Simulation summary

NdCo2B2 (116) surface (space group I4/mmm), no spin | DFT-r2SCAN | surface energy: 2.17 J/m²
VFe (110) surface (space group Pm-3m) | DFT-r2SCAN | adsorption energy of whole N2 in r2SCAN: -1.51 eV
Er3GeN2 (space group P6_3/mmc) | DFT-r2SCAN | density: 9.91 g/cm³ | energy above competing phases: 93 meV/atom | states at Fermi level: 0.16 per eV per atom
NbBO4 (space group I-4) | DFT-r2SCAN | formation energy: -2.64 eV per atom